Mg cluster with 3 atoms on Ir(111) (lowest flat-lying form) was studied in r2SCAN+rVV10, where its smallest Mg-Mg separation within the cluster equals 3.06 angstrom, its d$_{min}$(Ir_surf) equals 2.58 angstrom, its sum of the Bader charges of the cluster atoms equals 3.74 e, its net Hirshfeld spin moment of the cluster equals 0.0 μ_B and its cluster–support adhesion energy, E$_{adh}$ (gas-phase cluster fixed in the adsorbed geometry as reference, positive for binding) equals 8.15 eV.

Mg_4 on clean RuO$_{2}$(110) (lowest flat-lying form) was studied in PBEsol (remark: the slab's magnetism may be an artefact), where its smallest Mg-Mg separation within the cluster equals 3.27 angstrom, its d$_{min}$(O_surf) equals 2.04 angstrom, its net Hirshfeld spin moment of the cluster equals 0.0 μ_B and its cluster–support adhesion energy, E$_{adh}$ (gas-phase cluster fixed in the adsorbed geometry as reference, positive for binding) equals 11.68 eV.